Simulation summary

## BaHI (No. 129), conduction electrons
r2SCAN with spin–orbit coupling results
thermopower at 300 K for a doping level of 1e+18 cm⁻³: -406 μV K⁻¹
thermopower at 300 K for a doping level of 1e+19 cm⁻³: -215 μV K⁻¹
thermopower at 300 K for a doping level of 1e+20 cm⁻³: -69 μV K⁻¹

## Cu₃InO₆ (No. 65)
r2SCAN meta-GGA results
remark: may be too low, without LO-TO splitting
maximum phonon wavenumber: 726 cm⁻¹

## Cu₆SnO₈ (No. 225)
r2SCAN meta-GGA results
shortest Cu–O bond length: 1.92 Å
shortest Sn–O bond length: 2.21 Å

## CaPt₃P (No. 129)
r2SCAN meta-GGA results
temperature coefficient of resistivity at 300 K: 0.35 % per K
ρ(77 K): 15 micro-ohm cm
8 nm wire resistivity at 300 K along the best of three axes: 75 micro-ohm cm
current-weighted average electron MFP ⟨ℓ⟩ at 300 K: 3.7 nm
Drude relaxation time at 300 K: 4.9 fs
carrier thermal conductivity at 300 K according to the Wiedemann–Franz law: 10 W/m·K

## Li₄Be₃(PO₄)₃Br sodalite
r2SCAN meta-GGA results
maximum phonon wavenumber: 1163 cm⁻¹
centroid of the phonon DOS: 532 cm⁻¹
Debye temp. (from avg. phonon frequency): 1020 K
largest phonon DOS gap: 172 cm⁻¹
zero-point energy: 98.9 meV atom⁻¹
specific heat at constant volume at 298 K: 0.835 J g⁻¹ K⁻¹

## Sr₄PtO₆ (No. 167), conduction electrons
r2SCAN with spin–orbit coupling results
thermopower at 600 K for a doping level of 1e+18 cm⁻³: -810 μV K⁻¹
thermopower at 600 K for a doping level of 1e+19 cm⁻³: -611 μV K⁻¹
thermopower at 600 K for a doping level of 1e+20 cm⁻³: -413 μV K⁻¹
thermopower at 600 K for a doping level of 1e+21 cm⁻³: -213 μV K⁻¹

## C₄H₆CdClN₂O₄P (No. 2)
r2SCAN+rVV10 and r2SCAN results
frequency of the most intense IR-active phonon: 2456 cm⁻¹
maximum IR mode intensity: 4166 km/mol
ΣI_IR: 11935 km/mol
maximum polar LO phonon wavenumber: 3497 cm⁻¹

## LiTiO(PO₄) (No. 62)
r2SCAN meta-GGA results
formation energy from the elements: -2.8 eV per atom